First-principles data

formula	case	method	shortest Ti–Si bond length between adsorbate and surface [Å]	d$_{min}$(Ti_ads-Ti_surf) [Å]	titanium–iodine bond length in the adsorbate [Å]
TiI adsorbed on Si-terminated C54-TiSi2(111) precovered with 8.8 Si per nm²	1.36 nm² cell	rev-vdW-DF2	2.45	3.18	2.59